Calculated properties

cubic Nb$_2$Ir$_6$B (niobium iridium boride) (Fm$\bar{3}$m, cubic) by r²SCAN -> average volume per atom 14 Å3/atom